- amorphous InGaZnO₄ generated with a cooling rate of 3 K/ps, O atom (bonded to 3 Ga and 1 Zn; 3.31 Å from the defect) at an O vacancy (charge 0; the missing O was bonded to 2 In and 1 Ga; nearest metals Ga at 1.6 Å, In at 1.8 Å, In at 2.4 Å, Ga at 3.3 Å and Zn at 3.4 Å): LAK on r2SCAN geometries (remark: such values missed their lab check; a learned potential made the glass) quadrupole coupling C_Q of ¹⁷O 2.73 MHz